Simulation summary

r2SCAN+rVV10 run on free-standing (112) slab of tetragonal (P42/nmc) HfO2 with 8 cation layers, atomic oxygen chemisorbed as peroxide, 1 per side in each 36 Å² surface cell, axes of the 3.6 × 3.6 × 5.2 Å cell (remark: not checked against measurements) finished: surface stress f_xx (x along the 5.04 Å cell edge, tensile > 0) = -1.01 N/m, magnitude of the shear component of the surface stress along the 5.04 Å axis = 0.03 N/m